* Hf2 N2 Se1 [Immm, orthorhombic]: GLLB-SC mh* (harmonic average over directions) 0.342 m₀
* Cd5S3Te2 [C2]: DFT-PBEsol mh* (harmonic average over directions) 0.207 m₀, arithmetic mean of the Voigt and Reuss shear moduli 15.98 GPa, polycrystalline Young's modulus (Hill) 43.47 GPa, Γ-point frequency of the computational cell's topmost phonon branch 277.5 cm^-1, polycrystalline Poisson's ratio ν (Hill average) 0.360, polycrystalline longitudinal sound velocity 3.682 km/s
* Ag2 Br3 Cl1 Cs1 Tl1 [P1, triclinic]: DFT (LDA) mh* (harmonic average over directions) 0.676 m₀
* Pb1 S4 Si1 [I-4, tetragonal]: mTASK mh* (harmonic average over directions) 0.857 m₀